Calculated properties

Al₅Co₂MnPtIr (Pm) was studied in PET-OMat-S (machine-learned potential) (remark: without LO-TO splitting), where its highest zone-center phonon equals 396 cm⁻¹.
Within DFT (PBE), HgCdSeTe (R3m) (lattice parameters set to HgZnSeTe values) (remark: without LO-TO splitting) is found to have a highest zone-center phonon of 180 cm⁻¹.
Within r2SCAN+rVV10, CdCl2-type NiCl2 (R-3m) (remark: without LO-TO splitting) is found to have a highest zone-center phonon of 277 cm⁻¹.
Within PET-OMAD-S (machine-learned potential), AgCuIn (R3m) (remark: without LO-TO splitting) is found to have a highest zone-center phonon of 197 cm⁻¹.